A free-standing 2D crystal of zinc indium selenide was studied in HSE03 (remark: doubtful), where its ionization energy equals 6.76 eV. Within HSE06+D3, a free-standing 2D crystal of AlGeTe<sub>3</sub> (P-31m, #162) (layer number N = 1) is found to have an ionization energy of 5.69 eV.